{"compound": "AgSbS", "space_group": "Pnma", "system": "substitutional P on the S site, on 1 of 8 sublattice sites", "method": "r2SCAN meta-GGA", "lattice parameter a [Å]": 12.36, "unit-cell edge length b [Å]": 4.271, "c-axis lattice parameter [Å]": 6.142, "average bond length at the dopant site (4 nearest neighbors) [Å]": 2.436, "volumetric strain based on volume per atom [%]": -0.538}